DFT results

Within HSE06, LuScO₃ (P3m1, No. 156) is found to have a calculated minimum direct energy gap of 5.821 eV.
tetragonal VLaO₄ (+3% equibiaxial strain in (100)) was studied in LDA, where its calculated minimum direct energy gap equals 2.905 eV.
Within rev-vdW-DF2, alpha-SnO (P4/nmm) is found to have a calculated minimum direct energy gap of 2.043 eV. As measured, SnO (P4/nmm) has a smallest direct gap of 2.27 eV.
A freestanding sheet of Al₆Se₅S was studied in PBEsol, where its calculated minimum direct energy gap equals 1.990 eV.